Computed values

At the HSE06 on r²SCAN geometries level, an O atom (neighbours Ga at 1.92 Å (which has 4 O), Ga at 1.94 Å (4 O), In at 2.34 Å (5 O), In at 2.39 Å (6 O); 3.1 Å from the defect) at an O vacancy (charge +1; the missing O was bonded to 1 In, 1 Ga and 1 Zn; nearest metals Ga at 2.0 Å, Zn at 2.0 Å, In at 2.9 Å, Ga at 3.1 Å and Ga at 3.2 Å) in amorphous InGaZnO_x (In/Ga/Zn molar ratio 1/2/1) (remark: a learned potential made the glass; this form is never the stable one in HSE06) shows a s contribution to the local spin moment in the PAW sphere of 0.003 electrons and a p component of the local spin magnetization in the PAW sphere of 0.043 electrons.

According to PBEsol on rescaled r²SCAN geometries, an interstitial O atom in cubic Ni$_{3}$Al in Pm$\bar{3}$m, No. 221 (most stable site, O next to 4 Ni and 2 Al, O taken from H2O with release of H2) (remark: not checked against measurements; run without spin, though r2SCAN would give the crystal moments) has a solution energy E$_{sol}$ excluding zero-point energy of 2.24 eV and a dissolution energy with r2SCAN zero-point correction of 2.02 eV.

At the r²SCAN-D4/SMD//B3LYP-D4 with 12 explicit outer waters level, the aqueous equilibrium [MoO2(OH)2(H2O)] + C6H8O7 ⇌ [MoO2(C6H7O7)(OH)] + 2 H2O (ligand, in any protonation state: citrate) (remark: not checked against measurements, and ωB97M-V/SMD's mean absolute error on binding constants is 1.8 log units) shows a logarithmic equilibrium constant log K at 25 °C of 8.3.

According to r²SCAN, an In atom (bonded to 5 O at 2.02 to 2.56 Å) in amorphous InGaZnO_x (In/Ga/Zn molar ratio 1/4/1) (defect-free, quenched sample 1) (remark: such values missed their lab check, which had only other elements; a learned potential made the glass) has a C_Q (e²qQ/h) of ¹¹⁵In of 290 MHz and a quadrupolar asymmetry of 0.05.